DFT results

Q: What does r2SCAN+rVV10 give for Si4B2O11 (C2/m)?
A: The heat of formation is -2.82 eV atom⁻¹.